| compound | symmetry | system | theory | remark | change in relaxed cleavage energy per sulfur atom (energy of segregation from the crystal to the cleaved surface, negative means embrittlement) [eV] | relative change in relaxed W_sep vs. the pure crystal [%] |
|---|---|---|---|---|---|---|
| cubic Cu | Fm-3m | (111) cleavage with S replacing Cu atoms at the fracture plane, sulfur sheet concentration 9.04/nm², equivalent to 1 in every 2 primitive planar cells, neutral supercell, split at an interlayer distance of 2.06 Å | RPBE on rescaled r2SCAN geometries | the same calculation in r2SCAN missed its lab check | -1.11 | -68.6 |